Calculated properties

A neutral native niobium interstitial in Nb2Mg2O7 (space group P-1, triclinic) (44 atoms per supercell) was studied in AM05, where its net spin magnetic moment per cell equals 1 μ_B and its largest local spin magnetic moment μ_spin equals 0.501 μ_B. Within PBEsol, a neutral iron vacancy (site 2 of 4) in Fe8Ta3Mg (space group P3m1, trigonal) (36 atoms per supercell) (remark: doubtful: the cells may be in different spin or electronic states, so their differences needn't come from the stated change) is found to have a net spin magnetic moment per cell of 19.85 μ_B. Within r²SCAN+rVV10, a neutral Zn-on-Fe antisite in Fe2ZnAl (space group P4/mmm) (32-atom cell) (remark: doubtful) is found to have a net spin magnetic moment per cell of 36.29 μ_B. Neutral antisite tellurium on the antimony sublattice (site 3 of 3) in a sheet of ScSbSe2Te (30 atoms per supercell) was studied in r2SCAN (remark: doubtful), where its net spin magnetic moment per cell equals 0.333 μ_B and its largest local spin magnetic moment μ_spin equals 0.107 μ_B. Within r²SCAN+rVV10, neutral antisite tantalum on the vanadium sublattice in TaVO4 (space group C2/m, monoclinic) (36 atoms per supercell) is found to have a net spin magnetic moment per cell of 12 μ_B and a largest local spin magnetic moment μ_spin of 1.884 μ_B. Chlorine replacing oxygen (site 2 of 4) in TeSO4 (space group Cc, monoclinic) (substituted fraction x = 1/16) was studied in LDA, where its net spin magnetic moment per cell equals 1 μ_B and its largest local spin magnetic moment μ_spin equals 0.317 μ_B. Within WC, N substituting for O (next to 1 Ti) in K2Ti2O5 (space group C2/m) (1 in 20) is found to have a net spin magnetic moment per cell of 1 μ_B and a largest local spin magnetic moment μ_spin of 0.739 μ_B. Vanadium replacing yttrium (site 1 of 2) in bixbyite Y2O3 (substituted fraction x = 1/16) was studied in MVS, where its net spin magnetic moment per cell equals 2 μ_B and its largest local spin magnetic moment μ_spin equals 1.793 μ_B. Within r2SCAN, a neutral Pd vacancy in Rb2PdF3Br (space group Amm2) (28-atom cell) is found to have a net spin magnetic moment per cell of 2 μ_B and a largest local spin magnetic moment μ_spin of 0.518 μ_B. Within r²SCAN+D3(BJ), nitrogen replacing oxygen (site 1 of 3) in WInO4F (space group C2/m, monoclinic) (substituted fraction x = 1/16) is found to have a net spin magnetic moment per cell of 1 μ_B and a largest local spin magnetic moment μ_spin of 0.635 μ_B. Vanadium replacing zirconium in MoZrO4 (space group I4_1/amd, tetragonal) (substituted fraction x = 1/4) was studied in r2SCAN, where its net spin magnetic moment per cell equals 9 μ_B and its largest local spin magnetic moment μ_spin equals 1.618 μ_B. Within r²SCAN+D3(BJ), indium replacing vanadium in 1T-VSe2 (space group P-3m1, trigonal) (substituted fraction x = 1/9) (remark: doubtful) is found to have a net spin magnetic moment per cell of 8.14 μ_B and a largest local spin magnetic moment μ_spin of 1.459 μ_B. Phosphorus replacing oxygen in K2H6PbO6 (space group R-3, rhombohedral) (substituted fraction x = 1/24) was studied in r2SCAN, where its net spin magnetic moment per cell equals 1 μ_B. Within r²SCAN+rVV10, silver replacing manganese (next to 6 Al and 6 Mn) in rhombohedral Al8Mn5 (substituted fraction x = 1/10) (remark: doubtful) is found to have a net spin magnetic moment per cell of 26.62 μ_B. Within PBEsol, cobalt replacing copper in AlCuAg2Se4 (space group I-4, tetragonal) (substituted fraction x = 1/4) (remark: doubtful) is found to have a net spin magnetic moment per cell of 1.325 μ_B. A neutral selenium vacancy in NpOSe (space group P4/nmm, tetragonal) (24 atoms per supercell) was studied in SCAN+rVV10, where its net spin magnetic moment per cell equals 26 μ_B and its largest local spin magnetic moment μ_spin equals 3.552 μ_B.